Relaxed structures from a DFT study of N2 adsorbed on Ru(0001) precovered with 2.0 CH2CHCHCH2 per nm²

They can include metastable forms and reference structures, such as a clean host or a free molecule. Learned potentials proposed many of the starting structures, and made any amorphous part.

A slab (C8H12N2Ru64), relaxed in rev-vdW-DF2 with the first 32 atoms held:
86
Lattice="10.8425 0 0 -5.4212 9.3898 0 0 0 22.5" pbc="T T F"
Ru 0 1.565 6
Ru 2.711 1.565 6
Ru 5.421 1.565 6
Ru 8.132 1.565 6
Ru -1.355 3.912 6
Ru 1.355 3.912 6
Ru 4.066 3.912 6
Ru 6.777 3.912 6
Ru -2.711 6.26 6
Ru 0 6.26 6
Ru 2.711 6.26 6
Ru 5.421 6.26 6
Ru -4.066 8.607 6
Ru -1.355 8.607 6
Ru 1.355 8.607 6
Ru 4.066 8.607 6
Ru 1.355 0.783 8.138
Ru 4.066 0.783 8.138
Ru 6.777 0.783 8.138
Ru 9.487 0.783 8.138
Ru 0 3.13 8.138
Ru 2.711 3.13 8.138
Ru 5.421 3.13 8.138
Ru 8.132 3.13 8.138
Ru -1.355 5.477 8.138
Ru 1.355 5.477 8.138
Ru 4.066 5.477 8.138
Ru 6.777 5.477 8.138
Ru -2.711 7.825 8.138
Ru 0 7.825 8.138
Ru 2.711 7.825 8.138
Ru 5.421 7.825 8.138
Ru 0.003 1.564 10.262
Ru 2.719 1.565 10.272
Ru 5.424 1.557 10.288
Ru 8.134 1.563 10.264
Ru -1.351 3.908 10.264
Ru 1.362 3.919 10.267
Ru 4.076 3.916 10.261
Ru 6.776 3.911 10.267
Ru -2.708 6.255 10.285
Ru 0.005 6.255 10.274
Ru 2.713 6.262 10.265
Ru 5.43 6.262 10.272
Ru -4.062 8.613 10.259
Ru -1.358 8.603 10.261
Ru 1.366 8.614 10.258
Ru 4.074 8.614 10.257
Ru 6.784 0.785 12.313
Ru 5.455 3.118 12.317
Ru 8.134 3.125 12.302
Ru 0.002 3.171 12.331
Ru 2.698 3.162 12.332
Ru -1.326 5.478 12.32
Ru 1.321 5.494 12.318
Ru -2.68 7.818 12.318
Ru 0.018 7.796 12.305
Ru 2.69 7.823 12.332
Ru 5.415 7.847 12.319
Ru 1.369 0.81 12.385
Ru 4.101 0.764 12.412
Ru 4.059 5.499 12.384
Ru 6.808 5.473 12.41
Ru 9.449 0.802 12.453
C 1.565 2.182 14.178
C 4.207 6.908 14.167
H 2.453 2.869 14.343
H 5.095 7.587 14.344
N 9.386 0.802 14.388
C 3.125 0.198 14.471
C 1.794 0.784 14.495
C 5.742 4.918 14.493
C 4.418 5.511 14.501
C 4.356 0.921 14.572
H 0.669 2.647 14.626
C 6.977 5.633 14.581
H 3.304 7.382 14.596
H 5.777 3.841 14.721
H -2.258 8.51 14.703
H 5.229 0.367 14.927
H 4.316 1.955 14.926
H 7.845 5.074 14.942
H 6.947 6.671 14.926
H 1.026 0.24 15.049
H 3.627 4.972 15.031
N 9.366 0.775 15.516

A slab (C8H12N2Ru64), relaxed in rev-vdW-DF2 with the first 32 atoms held:
86
Lattice="10.8425 0 0 -5.4212 9.3898 0 0 0 22.5" pbc="T T F"
Ru 0 1.565 6
Ru 2.711 1.565 6
Ru 5.421 1.565 6
Ru 8.132 1.565 6
Ru -1.355 3.912 6
Ru 1.355 3.912 6
Ru 4.066 3.912 6
Ru 6.777 3.912 6
Ru -2.711 6.26 6
Ru 0 6.26 6
Ru 2.711 6.26 6
Ru 5.421 6.26 6
Ru -4.066 8.607 6
Ru -1.355 8.607 6
Ru 1.355 8.607 6
Ru 4.066 8.607 6
Ru 1.355 0.783 8.138
Ru 4.066 0.783 8.138
Ru 6.777 0.783 8.138
Ru 9.487 0.783 8.138
Ru 0 3.13 8.138
Ru 2.711 3.13 8.138
Ru 5.421 3.13 8.138
Ru 8.132 3.13 8.138
Ru -1.355 5.477 8.138
Ru 1.355 5.477 8.138
Ru 4.066 5.477 8.138
Ru 6.777 5.477 8.138
Ru -2.711 7.825 8.138
Ru 0 7.825 8.138
Ru 2.711 7.825 8.138
Ru 5.421 7.825 8.138
Ru 2.703 1.577 10.231
Ru 5.428 1.55 10.251
Ru 0.01 1.558 10.272
Ru 8.146 1.562 10.261
Ru -1.348 3.907 10.258
Ru 1.358 3.915 10.281
Ru 4.078 3.898 10.295
Ru 6.777 3.907 10.284
Ru 2.723 6.246 10.261
Ru -2.703 6.262 10.276
Ru 0.016 6.251 10.268
Ru 5.423 6.255 10.255
Ru -4.061 8.604 10.276
Ru -1.345 8.6 10.278
Ru 1.357 8.608 10.269
Ru 4.072 8.608 10.268
Ru 1.365 0.77 12.322
Ru 6.816 0.824 12.324
Ru 9.481 0.807 12.31
Ru 2.72 3.134 12.331
Ru 8.159 3.14 12.305
Ru -1.391 5.486 12.315
Ru 1.354 5.491 12.344
Ru 4.084 5.459 12.321
Ru 6.822 5.482 12.312
Ru -2.688 7.795 12.317
Ru -0.015 7.783 12.341
Ru 4.059 0.775 12.384
Ru 5.47 3.154 12.428
Ru 5.445 7.83 12.388
Ru 2.696 7.858 12.371
Ru -0.012 3.133 12.458
C 3.012 1.624 14.188
C 1.523 7.012 14.179
C 4.047 7.061 14.321
C 5.518 1.948 14.434
H 2.873 2.734 14.359
N 0.003 3.125 14.403
H 1.54 5.9 14.389
H 4.031 5.938 14.37
C 4.332 1.096 14.478
C 2.77 7.706 14.493
H 2.157 1.079 14.625
H 6.473 1.426 14.636
C 5.515 3.372 14.596
H 0.614 7.446 14.637
C 5.317 7.697 14.564
H 6.445 3.835 14.939
H 6.12 7.063 14.948
H 4.411 0.151 15.023
H 4.611 3.833 15.005
H 2.738 8.652 15.042
H 5.28 8.691 15.025
N 0.053 3.119 15.529

A slab (C8H12N2Ru64), relaxed in rev-vdW-DF2 with the first 32 atoms held:
86
Lattice="10.8425 0 0 -5.4212 9.3898 0 0 0 22.5" pbc="T T F"
Ru 0 1.565 6
Ru 2.711 1.565 6
Ru 5.421 1.565 6
Ru 8.132 1.565 6
Ru -1.355 3.912 6
Ru 1.355 3.912 6
Ru 4.066 3.912 6
Ru 6.777 3.912 6
Ru -2.711 6.26 6
Ru 0 6.26 6
Ru 2.711 6.26 6
Ru 5.421 6.26 6
Ru -4.066 8.607 6
Ru -1.355 8.607 6
Ru 1.355 8.607 6
Ru 4.066 8.607 6
Ru 1.355 0.783 8.138
Ru 4.066 0.783 8.138
Ru 6.777 0.783 8.138
Ru 9.487 0.783 8.138
Ru 0 3.13 8.138
Ru 2.711 3.13 8.138
Ru 5.421 3.13 8.138
Ru 8.132 3.13 8.138
Ru -1.355 5.477 8.138
Ru 1.355 5.477 8.138
Ru 4.066 5.477 8.138
Ru 6.777 5.477 8.138
Ru -2.711 7.825 8.138
Ru 0 7.825 8.138
Ru 2.711 7.825 8.138
Ru 5.421 7.825 8.138
Ru 0.012 1.561 10.272
Ru 2.711 1.563 10.288
Ru 5.427 1.552 10.266
Ru 8.149 1.573 10.254
Ru -1.349 3.914 10.26
Ru 1.367 3.909 10.269
Ru 4.078 3.897 10.264
Ru 6.781 3.902 10.263
Ru -2.701 6.254 10.269
Ru 0.009 6.253 10.281
Ru 2.709 6.253 10.277
Ru 5.425 6.258 10.259
Ru -4.06 8.603 10.28
Ru -1.344 8.616 10.266
Ru 1.361 8.603 10.259
Ru 4.082 8.6 10.271
Ru 1.361 0.752 12.326
Ru 4.046 0.776 12.335
Ru 9.512 0.761 12.325
Ru 2.716 3.122 12.349
Ru 5.452 3.1 12.328
Ru 8.143 3.143 12.298
Ru -1.349 5.466 12.309
Ru 1.352 5.464 12.333
Ru -2.735 7.83 12.308
Ru 2.745 7.844 12.328
Ru 5.451 7.851 12.323
Ru 6.807 0.788 12.38
Ru 4.05 5.498 12.382
Ru 6.805 5.478 12.384
Ru -0.025 7.808 12.406
Ru -0.018 3.128 12.467
C 2.917 4.651 14.183
C 2.482 9.314 14.191
H 5.408 3.53 14.343
C 5.442 4.66 14.301
N -0.038 3.145 14.407
H 2.917 3.531 14.372
H 2.59 8.201 14.366
C -0.031 9.059 14.446
C 6.595 0.481 14.487
C 4.175 5.319 14.499
H 4.452 0.221 14.647
H 8.769 0.444 14.637
C 6.722 5.268 14.558
C -0.081 7.635 14.575
H 2.02 5.092 14.652
H 7.52 4.609 14.915
H -1.027 7.205 14.918
H 6.539 1.433 15.024
H 6.711 6.25 15.044
H 0.801 7.123 14.972
H 4.163 6.254 15.068
N -0.023 3.172 15.535

A slab (C8H12N2Ru64), relaxed in rev-vdW-DF2 with the first 32 atoms held:
86
Lattice="10.8425 0 0 -5.4212 9.3898 0 0 0 22.5" pbc="T T F"
Ru 0 1.565 6
Ru 2.711 1.565 6
Ru 5.421 1.565 6
Ru 8.132 1.565 6
Ru -1.355 3.912 6
Ru 1.355 3.912 6
Ru 4.066 3.912 6
Ru 6.777 3.912 6
Ru -2.711 6.26 6
Ru 0 6.26 6
Ru 2.711 6.26 6
Ru 5.421 6.26 6
Ru -4.066 8.607 6
Ru -1.355 8.607 6
Ru 1.355 8.607 6
Ru 4.066 8.607 6
Ru 1.355 0.783 8.138
Ru 4.066 0.783 8.138
Ru 6.777 0.783 8.138
Ru 9.487 0.783 8.138
Ru 0 3.13 8.138
Ru 2.711 3.13 8.138
Ru 5.421 3.13 8.138
Ru 8.132 3.13 8.138
Ru -1.355 5.477 8.138
Ru 1.355 5.477 8.138
Ru 4.066 5.477 8.138
Ru 6.777 5.477 8.138
Ru -2.711 7.825 8.138
Ru 0 7.825 8.138
Ru 2.711 7.825 8.138
Ru 5.421 7.825 8.138
Ru 2.709 6.254 10.241
Ru -1.33 8.599 10.229
Ru 0.01 1.557 10.262
Ru 2.717 1.558 10.274
Ru 5.427 1.556 10.278
Ru 8.134 1.557 10.263
Ru -1.347 3.902 10.278
Ru 1.366 3.899 10.273
Ru 4.077 3.915 10.252
Ru 6.787 3.903 10.288
Ru -2.714 6.255 10.255
Ru -0.018 6.252 10.29
Ru 5.424 6.253 10.284
Ru -4.068 8.599 10.267
Ru 1.379 8.603 10.27
Ru 4.07 8.59 10.265
Ru 1.355 0.753 12.301
Ru 4.083 0.753 12.311
Ru 6.775 0.779 12.315
Ru 0.011 3.117 12.308
Ru 5.442 3.1 12.317
Ru 8.11 3.087 12.311
Ru 6.777 5.446 12.336
Ru 1.363 5.479 12.309
Ru 0.013 7.838 12.343
Ru 2.707 7.814 12.319
Ru 5.431 7.817 12.309
Ru 2.707 3.064 12.436
Ru -1.357 5.398 12.436
Ru 4.068 5.472 12.424
Ru -2.716 7.834 12.396
Ru 9.496 0.771 12.461
C 2.807 5.925 14.211
C -1.46 8.263 14.202
H 1.745 5.559 14.326
N 9.544 0.797 14.409
C -2.429 5.922 14.415
H -0.422 7.829 14.351
C 3.537 3.512 14.506
C 3.828 4.946 14.516
C -2.573 7.376 14.48
C 2.23 2.929 14.57
C -1.2 5.208 14.6
H 7.478 5.361 14.608
H 2.903 6.921 14.671
H -1.498 9.264 14.66
H 4.388 2.873 14.778
H 2.159 1.9 14.935
H 1.383 3.552 14.876
H -1.273 4.173 14.947
H -0.355 5.758 15.024
H -3.431 7.768 15.035
H 4.708 5.266 15.081
N 9.588 0.819 15.535
